[DFT-r2SCAN] MnIrCuGa (F-43m): unscreened plasma energy of free electrons = 4.47 eV, lowest plasmon = 15.20 eV, sunlight absorbed by an opaque piece = 42 %, daylight through a 10 nm film = 23 %, mean interband ε2 from 800 to 2500 nm = 33
[DFT-r2SCAN] Ce2Ir2Pb (P4/mbm): unscreened plasma energy of free electrons = 2.89 eV, least unscreened plasma energy over polarisations = 2.70 eV, lowest plasmon = 11.17 eV, plasmonic quality −ε1/ε2 at 633 nm = 0.07, sunlight absorbed by an opaque piece = 39 %, daylight through a 10 nm film = 16 %
[DFT-r2SCAN] trigonal Ti₆Nb₂Mo (P-3m1, trigonal): unscreened plasma energy of free electrons = 3.71 eV, least unscreened plasma energy over polarisations = 3.64 eV, lowest plasmon = 9.86 eV, plasmonic quality −ε1/ε2 at 633 nm = 0.13, sunlight absorbed by an opaque piece = 38 %, daylight through a 10 nm film = 26 %
[DFT-r2SCAN] hexagonal YMgAl (P-62m, hexagonal): unscreened plasma energy of free electrons = 1.82 eV, least unscreened plasma energy over polarisations = 1.46 eV, lowest plasmon = 12.59 eV, plasmonic quality −ε1/ε2 at 633 nm = 0.24, sunlight absorbed by an opaque piece = 38 %, daylight through a 10 nm film = 20 %
[DFT-r2SCAN] tetragonal Zr₄CoAu (P4/mcc, tetragonal): unscreened plasma energy of free electrons = 2.04 eV, least unscreened plasma energy over polarisations = 1.96 eV, lowest plasmon = 15.46 eV, plasmonic quality −ε1/ε2 at 633 nm = 0.37, sunlight absorbed by an opaque piece = 36 %, daylight through a 10 nm film = 25 %
[DFT-r2SCAN] TiCu4Zn (F-43m): unscreened plasma energy of free electrons = 1.69 eV, lowest plasmon = 12.35 eV, plasmonic quality −ε1/ε2 at 633 nm = 0.15, sunlight absorbed by an opaque piece = 34 %, daylight through a 10 nm film = 17 %, mean interband ε2 from 800 to 2500 nm = 75
[DFT-r2SCAN] orthorhombic Ti₃NbIr₂ (Cmmm, orthorhombic): unscreened plasma energy of free electrons = 4.30 eV, least unscreened plasma energy over polarisations = 3.42 eV, lowest plasmon = 11.46 eV, plasmonic quality −ε1/ε2 at 633 nm = 0.15, sunlight absorbed by an opaque piece = 37 %, daylight through a 10 nm film = 13 %
[DFT-r2SCAN] monoclinic Sr₃Cu₄Zn₄ (C2/m, monoclinic): unscreened plasma energy of free electrons = 4.68 eV, least unscreened plasma energy over polarisations = 4.15 eV, lowest plasmon = 10.59 eV, plasmonic quality −ε1/ε2 at 633 nm = 1.4, sunlight absorbed by an opaque piece = 27 %, daylight through a 10 nm film = 40 %
[DFT-r2SCAN] monoclinic Sr₃Au₂Al₄ (C2/m, monoclinic): unscreened plasma energy of free electrons = 3.38 eV, least unscreened plasma energy over polarisations = 2.23 eV, lowest plasmon = 9.97 eV, plasmonic quality −ε1/ε2 at 633 nm = 0.40, sunlight absorbed by an opaque piece = 42 %, daylight through a 10 nm film = 35 %
[r²SCAN+rVV10] cubic La₃Sb (Pm-3m, cubic): unscreened plasma energy of free electrons = 4.95 eV, lowest plasmon = 10.69 eV, plasmonic quality −ε1/ε2 at 633 nm = 0.82, sunlight absorbed by an opaque piece = 32 %, daylight through a 10 nm film = 36 %, mean interband ε2 from 800 to 2500 nm = 47
[DFT-r2SCAN] Ag6Al (R-3): unscreened plasma energy of free electrons = 8.10 eV, least unscreened plasma energy over polarisations = 7.87 eV, plasmonic quality −ε1/ε2 at 633 nm = 4.7, sunlight absorbed by an opaque piece = 15 %, daylight through a 10 nm film = 52 %, width of hyperbolic range = 0.00 eV
[DFT-r2SCAN] Ni3Si (Pmmn): unscreened plasma energy of free electrons = 4.67 eV, least unscreened plasma energy over polarisations = 4.19 eV, lowest plasmon = 19.91 eV, plasmonic quality −ε1/ε2 at 633 nm = 0.35, sunlight absorbed by an opaque piece = 37 %, daylight through a 10 nm film = 27 %
[DFT-r2SCAN] orthorhombic Y₃Mg₄Au₄ (Immm, orthorhombic): unscreened plasma energy of free electrons = 4.08 eV, least unscreened plasma energy over polarisations = 3.59 eV, lowest plasmon = 11.41 eV, plasmonic quality −ε1/ε2 at 633 nm = 0.56, sunlight absorbed by an opaque piece = 33 %, daylight through a 10 nm film = 29 %
[DFT-r2SCAN] orthorhombic Pd₅CuAl₆ (Cmmm, orthorhombic): unscreened plasma energy of free electrons = 6.99 eV, least unscreened plasma energy over polarisations = 6.53 eV, lowest plasmon = 2.21 eV, width of clear window above plasmon = 0.00 eV, plasmonic quality −ε1/ε2 at 633 nm = 2.0, sunlight absorbed by an opaque piece = 28 %
[DFT-r2SCAN] rhombohedral Ti₂Pd₃In₂ (R-3m, rhombohedral): unscreened plasma energy of free electrons = 2.37 eV, least unscreened plasma energy over polarisations = 2.00 eV, lowest plasmon = 11.42 eV, sunlight absorbed by an opaque piece = 45 %, daylight through a 10 nm film = 25 %, width of hyperbolic range = 0.00 eV
[DFT-r2SCAN] monoclinic Mg₈RhAg₂ (C2/m, monoclinic): unscreened plasma energy of free electrons = 5.83 eV, least unscreened plasma energy over polarisations = 5.01 eV, lowest plasmon = 10.49 eV, plasmonic quality −ε1/ε2 at 633 nm = 0.54, sunlight absorbed by an opaque piece = 24 %, daylight through a 10 nm film = 22 %